First-principles data

compound; case; method; remark; energy of the heaped or upright form less the flat-lying form [eV]
a 5-atom Pt cluster on hydroxylated monoclinic HfO2(-111), with 2.3 terminal OH and 2.3 bridging OH per nm²; unreacted with the surface; rev-vdW-DF2; "the same calculation in r2SCAN+rVV10 missed its lab check; the flat form isn't level"; 0.00